Calculated properties

When a (110)-oriented surface of Hf3GaN (space group Cmcm) (thickness t = 12.7 Å) is calculated with HISS, the average DOS within approximately ±0.2 eV of the Fermi level is 0.446 states/eV per atom.
We ran HSE06 on Y2ZrCo2 (space group Immm) and found that its average DOS within approximately ±0.2 eV of the Fermi level is 0.581 states/eV per atom.
When the (110) surface of ScHfCu (space group I4mm) (8.9 Å film) is calculated with PBEsol, the average DOS within approximately ±0.2 eV of the Fermi level is 1.012 states/eV per atom.
We ran r²SCAN+SOC on Pt4Cu3Al (space group C2/m) and found that its average DOS within approximately ±0.2 eV of the Fermi level is 0.387 states/eV per atom.
We ran PBEsol on a (101)-oriented surface of Hf4MoGe3 (space group I4/mcm) (thickness t = 7.0 Å) and found that its average DOS within approximately ±0.2 eV of the Fermi level is 0.768 states/eV per atom.
When ordered NbW0.5Mo0.5 (space group Fm-3m) is calculated with BEEF-vdW, the average DOS within approximately ±0.2 eV of the Fermi level is 0.602 states/eV per atom and the ⟨vF⟩ is 7.868 10⁵ m/s.
When an ultrathin sheet of ZrTi2SnSe8 (space group C2/m) (2L) is calculated with MGGAC (remark: doubtful: the cells may differ in a second way, such as a distortion that only some of them made, so their differences needn't come from the stated change), the average DOS within approximately ±0.2 eV of the Fermi level is 0.066 states/eV per atom.
We ran r²SCAN+rVV10 on a (010)-oriented surface of CoNiSi2 (space group Pmc21) (thickness t = 5.8 Å) and found that its average DOS within approximately ±0.2 eV of the Fermi level is 0.699 states/eV per atom.
We ran HSE06 on a (10-10)-oriented surface of Mo2C (space group P-31m) (thickness t = 9.0 Å) and found that its average DOS within approximately ±0.2 eV of the Fermi level is 0.568 states/eV per atom.
We ran optPBE-vdW on the (110) surface of MnFeAl2 (space group Fm-3m) (8.2 Å film) and found that its average DOS within approximately ±0.2 eV of the Fermi level is 0.688 states/eV per atom, its DOS spin polarization near EF is -36.07 % and its largest atomic spin magnetic moment is 2.861 μ_B.
We ran v2-sregTM on MoRh2Al (space group P4/mmm) and found that its average DOS within approximately ±0.2 eV of the Fermi level is 0.379 states/eV per atom and its ⟨vF⟩ is 5.241 10⁵ m/s.
When a (110)-oriented surface of MnRu2As (space group Fm-3m) (thickness t = 8.4 Å) is calculated with HSE06, the average DOS within approximately ±0.2 eV of the Fermi level is 0.325 states/eV per atom, the DOS spin polarization near EF is 26.46 % and the largest atomic spin magnetic moment is 4.307 μ_B.
We ran r²SCAN on the (110) surface of Ir4CuAl5 (space group P4/mmm) (8.4 Å film) and found that its average DOS within approximately ±0.2 eV of the Fermi level is 0.378 states/eV per atom.
We ran OFR2 on Ru3Ga2Al (space group Cmmm) and found that its average DOS within approximately ±0.2 eV of the Fermi level is 0.851 states/eV per atom.
When a slab model of the (110) surface of HfPd2In (~10 Å thick, outermost In replaced by Al) is calculated with PBEsol, the average DOS within approximately ±0.2 eV of the Fermi level is 0.554 states/eV per atom.
When a (001)-oriented surface of Zr2Ti2C3 (space group C2/m) (thickness t = 10.5 Å) is calculated with r²SCAN, the average DOS within approximately ±0.2 eV of the Fermi level is 0.657 states/eV per atom.
We ran rMS-RPBEl on a (100)-oriented surface of SrPt2SnAs (space group P21/m) (thickness t = 9.1 Å) and found that its average DOS within approximately ±0.2 eV of the Fermi level is 0.528 states/eV per atom.
When a slab model of the (001) surface of La3Ni3Ge2 (film thickness ~8 Å, plane indexed on the ordered lattice, Sc replacing the outermost La atoms) is calculated with r²SCAN, the average DOS within approximately ±0.2 eV of the Fermi level is 1.149 states/eV per atom.
When the (11-20) surface of Ti4SiC2As (space group P-6m2) (4.6 Å film) is calculated with vdW-DF3-opt1, the average DOS within approximately ±0.2 eV of the Fermi level is 0.551 states/eV per atom.
When the (001) surface of CoGa2Al6 (space group Immm) (6.2 Å film) is calculated with HSE06, the average DOS within approximately ±0.2 eV of the Fermi level is 0.252 states/eV per atom.
We ran r²SCAN on a (101)-oriented surface of Hf5Fe4Pd (space group P4/mmm) (thickness t = 9.1 Å) and found that its average DOS within approximately ±0.2 eV of the Fermi level is 0.644 states/eV per atom.
When the (100) surface of MoCr4 (space group I4/m) (9.7 Å film) is calculated with r²SCAN+rVV10, the average DOS within approximately ±0.2 eV of the Fermi level is 0.855 states/eV per atom.
When a (100)-oriented surface of Rh2AsBi (space group P21/c) (thickness t = 7.6 Å) is calculated with PBEsol, the average DOS within approximately ±0.2 eV of the Fermi level is 0.689 states/eV per atom.
When a slab model of the (11-20) surface of LaYCu2Si2 (~8 Å thick, indexed on the ordered crystal's axes) is calculated with HSE06, the average DOS within approximately ±0.2 eV of the Fermi level is 0.213 states/eV per atom.